Relaxed structures from a DFT study of As on Si's site next to P on Si's site in SiC (P63mc)

They can include metastable forms and reference structures, such as a clean host or a free molecule. Learned potentials proposed many of the starting structures, and made any amorphous part.

A periodic cell (AsC80PSi78), relaxed in r2SCAN:
160
Lattice="-6.1557 10.662 0 7.6947 -2.6655 -10.0772 -12.3115 -5.331 0" pbc="T T T"
Si -3.127 -5.329 -10.071
Si 4.615 -2.659 -10.073
Si -0.018 0.031 -10.073
Si -1.518 2.657 -10.065
Si 0.035 5.319 -10.064
Si 1.537 7.991 -10.076
As -3.068 5.331 -10.012
C -6.159 -5.334 -8.188
C -3.086 -5.329 -8.183
C -7.694 -2.668 -8.192
C -4.619 -2.664 -8.194
C -1.544 -2.663 -8.189
C 1.542 -2.689 -8.222
C 4.617 -2.672 -8.186
C -9.225 0.003 -8.192
C -6.153 0.004 -8.193
C -3.076 0.004 -8.189
C 0.003 -0.001 -8.184
C 3.077 -0.008 -8.193
C -10.772 2.665 -8.187
C -7.692 2.672 -8.196
C -4.613 2.671 -8.191
C -1.525 2.657 -8.176
C 1.544 2.664 -8.188
C -6.138 5.341 -8.222
C 0.018 5.325 -8.176
C -3.015 5.296 -8.047
Si -4.62 -6.222 -7.553
Si -6.154 -3.555 -7.564
Si 0 -3.554 -7.57
Si -3.084 -3.55 -7.556
Si -7.692 -0.887 -7.567
Si -4.614 -0.888 -7.565
Si -1.538 -0.887 -7.558
Si 1.539 -0.902 -7.57
Si 4.616 -0.892 -7.558
Si -9.231 1.78 -7.56
Si -6.156 1.783 -7.566
Si -3.071 1.778 -7.554
Si 3.077 1.772 -7.564
Si 1.554 4.441 -7.552
Si -7.69 4.451 -7.571
Si 0.005 7.102 -7.552
Si 0.009 1.769 -7.548
Si -4.615 4.439 -7.544
Si -1.493 4.417 -7.51
Si -3.072 7.107 -7.542
C -7.695 -6.22 -5.663
C -9.238 -3.558 -5.67
C -6.155 -3.554 -5.671
C -3.089 -3.545 -5.656
C -10.764 -0.889 -5.658
C -7.695 -0.887 -5.675
C -4.616 -0.887 -5.671
C -1.54 -0.888 -5.663
C 1.54 -0.897 -5.671
C -12.311 1.774 -5.656
C -9.233 1.78 -5.665
C -6.159 1.785 -5.671
C -3.077 1.779 -5.659
C 0.005 1.771 -5.656
C -10.774 4.443 -5.66
C -4.621 4.442 -5.654
C -7.694 4.45 -5.673
C -6.157 7.108 -5.67
C -3.078 7.109 -5.653
C -1.512 4.427 -5.625
Si -7.699 -2.67 -5.076
Si -6.153 0.008 -5.076
Si -6.156 -5.33 -5.041
Si -10.772 -2.665 -5.035
Si -4.631 -2.656 -5.034
Si -1.541 -2.665 -5.041
Si -12.299 -0.003 -5.022
Si -9.231 0.004 -5.039
Si -3.077 0.001 -5.041
Si 0.002 -0.005 -5.04
Si 3.076 -0.002 -5.044
Si -13.849 2.665 -5.035
Si -10.772 2.667 -5.036
Si -7.697 2.673 -5.042
Si -4.619 2.665 -5.038
Si -1.53 2.656 -5.022
Si -9.234 5.338 -5.041
Si -6.157 5.334 -5.037
Si -3.068 5.324 -5.039
Si -4.619 7.994 -5.037
C -9.235 -5.321 -3.154
C -10.771 -2.662 -3.15
C -7.689 -2.655 -3.191
C -6.162 -0.01 -3.19
C -3.077 -0.003 -3.151
C -7.699 2.669 -3.155
C -4.627 2.658 -3.151
C -12.312 5.331 -3.152
C -9.24 5.347 -3.154
C -6.159 5.334 -3.15
C -7.708 7.997 -3.152
C -4.69 -2.624 -3.113
C -12.309 0.003 -3.138
C -9.239 0.006 -3.15
C 0.001 -0.003 -3.149
C -13.852 2.667 -3.148
C -10.773 2.671 -3.147
C -1.543 2.657 -3.14
C -3.079 5.326 -3.149
C -4.62 7.998 -3.149
Si -10.776 -4.437 -2.518
Si -7.687 -4.443 -2.53
Si -12.316 -1.777 -2.516
Si -9.238 -1.758 -2.504
Si -3.087 -1.77 -2.516
P -6.293 -1.697 -2.539
Si -13.852 0.888 -2.517
Si -10.776 0.896 -2.513
Si -7.711 0.886 -2.505
Si -4.611 0.88 -2.528
Si -1.538 0.883 -2.514
Si -3.083 3.547 -2.518
Si -15.39 3.559 -2.521
Si -12.311 3.555 -2.518
Si -9.236 3.564 -2.516
Si -6.163 3.554 -2.519
Si -10.784 6.227 -2.518
Si -7.697 6.222 -2.52
Si -4.617 6.219 -2.52
Si -6.16 8.884 -2.515
C -6.589 -1.527 -0.9
C -10.782 -4.44 -0.623
C -12.345 -1.773 -0.623
C -9.327 -1.772 -0.618
C -13.858 0.892 -0.624
C -10.788 0.902 -0.623
C -4.628 0.877 -0.637
C -1.542 0.887 -0.621
C -7.74 0.96 -0.62
C -15.382 3.562 -0.627
C -12.315 3.561 -0.625
C -9.237 3.566 -0.622
C -6.158 3.558 -0.624
C -3.091 3.55 -0.625
C -10.744 6.149 -0.627
C -13.851 6.237 -0.64
C -7.686 6.217 -0.623
C -4.613 6.222 -0.625
C -9.144 8.898 -0.627
C -6.135 8.882 -0.621
Si -7.771 -2.635 -0.048
Si -12.321 0.004 -0.004
Si -9.255 0.013 -0.004
Si -6.217 0.047 -0.048
Si -16.915 2.668 -0.003
Si -13.85 2.669 -0.004
Si -10.774 2.677 -0.001
Si -4.627 2.661 -0.006
Si -1.555 2.665 -0.001
Si -15.392 5.34 -0.008
Si -12.321 5.333 0
Si -6.149 5.332 -0.001
Si -3.081 5.329 -0.003
